crystal & space group & system & functional & lattice thermal conductivity along the c axis at 300 K (BTE, HSE06) [W/mK] \\
\hline
Cd2ZnTe2Se & Cm & temperature: 300 & HSE06 & 5.17 \\